Sn7S2Se5 (C2/m), (110) surface, 8.1 Å film
functional: HSE06@PBE
calculated min. direct gap: 1.500 eV